Simulation summary

tetragonal Na$_{4}$SiS$_{4}$ [P$\bar{4}$2$_{1}$c, no. 114] | r2SCAN | electron DOS effective mass 0.33 mₑ | conduction-band effective DOS at 300 K 4.7e+18 cm⁻³ | CB1–CB2 separation 0.22 eV | effective mass (holes) 2.1 mₑ | m$_{dh}$* 3.3 mₑ | effective DOS N$_{v}$ (T = 300 K) 1.5e+20 cm⁻³
monoclinic Bi$_{3}$Mn$_{2}$O$_{7}$ [Cm, no. 8] | r²SCAN+U | electron DOS effective mass 1.5 mₑ | conduction-band effective DOS at 300 K 4.8e+19 cm⁻³ | energy distance to the next-lowest conduction band with the same spin orientation 0.60 eV | effective mass (holes) 1.7 mₑ | m$_{dh}$* 3.8 mₑ | effective DOS N$_{v}$ (T = 300 K) 1.8e+20 cm⁻³
monoclinic Sr$_{2}$LaNpO$_{6}$ [P2$_{1}$/c, no. 14] | r2SCAN | electron DOS effective mass 28 mₑ | conduction-band effective DOS at 300 K 3.7e+21 cm⁻³ | energy distance to the next-lowest conduction band with the same spin orientation 0.00 eV | effective mass (holes) 26 mₑ | m$_{dh}$* 12 mₑ | effective DOS N$_{v}$ (T = 300 K) 1e+21 cm⁻³
Na2CrCl4 [P21/c] | r²SCAN+U | electron DOS effective mass 5.6 mₑ | conduction-band effective DOS at 300 K 3.3e+20 cm⁻³ | energy distance to the next-lowest conduction band with the same spin orientation 0.03 eV | effective mass (holes) 12 mₑ | m$_{dh}$* 8.5 mₑ | effective DOS N$_{v}$ (T = 300 K) 6.2e+20 cm⁻³
BeGaAlSe4 [I-4] | r2SCAN | electron DOS effective mass 0.45 mₑ | conduction-band effective DOS at 300 K 7.7e+18 cm⁻³ | CB1–CB2 separation 0.31 eV | effective mass (holes) 0.74 mₑ | m$_{dh}$* 2.5 mₑ | effective DOS N$_{v}$ (T = 300 K) 1e+20 cm⁻³
MnB2S4O16 [P21/c] | r²SCAN+U | electron DOS effective mass 28 mₑ | conduction-band effective DOS at 300 K 3.7e+21 cm⁻³ | energy distance to the next-lowest conduction band with the same spin orientation 0.01 eV | m$_{dh}$* 16 mₑ | effective DOS N$_{v}$ (T = 300 K) 1.6e+21 cm⁻³ | separation of the two highest valence bands in the VBM spin channel 0.58 eV
Cm2O3 [P-3m1] | r2SCAN | electron DOS effective mass 0.53 mₑ | conduction-band effective DOS at 300 K 9.6e+18 cm⁻³ | energy distance to the next-lowest conduction band with the same spin orientation 0.13 eV | effective mass (holes) 3.5 mₑ | m$_{dh}$* 4.7 mₑ | effective DOS N$_{v}$ (T = 300 K) 2.6e+20 cm⁻³
triclinic C$_{28}$H$_{16}$Br$_{4}$N$_{4}$ [P$\bar{1}$, no. 2] | r²SCAN+rVV10 | electron DOS effective mass 3.3 mₑ | conduction-band effective DOS at 300 K 1.5e+20 cm⁻³ | CB1–CB2 separation 0.05 eV | effective mass (holes) 5.2 mₑ | m$_{dh}$* 4.0 mₑ | effective DOS N$_{v}$ (T = 300 K) 2e+20 cm⁻³